DFT results

Crystal & Case & Functional & Length of the most elongated Mo–Mo bond at the maximum stress [Å] & Radius of the largest void, to the nearest nucleus, at the highest stress [Å] & Largest in-plane relative displacement of adjacent atoms at the maximum stress [Å] \\
\hline
interstitial C at the Σ5 (310)[001] symmetric tilt grain boundary in bcc Mo & 52-site bicrystal (narrowest width 5.2 Å, GBs 13 Å apart) with one C per 0.31 nm² of GB, stretched normal to the GB plane at 0 K with the lateral cell vectors frozen, strain defined with respect to the clean GB cell's length & r2SCAN & 3.42 & 2.3 & 0.2 \\